Calculated properties

We ran optB88-vdW//r2SCAN+rVV10 on the reaction HfCl4 → HfCl3* + Cl* at a full inhibitor layer of trimethoxy(phenyl)silane (bound by SiPh(OMe)3 + H* → SiC8H11O2* + CH4O; 2.5 per nm²) on a-HfO2 with a surface OH coverage of 6.7 per nm² (slab cell with a surface area of 1.19 nm²) (remark: not checked against measurements; one patch of a glass that a learned potential made) and found that its reaction energy (from the separated reactants to the adsorbed products) is 0.50 eV.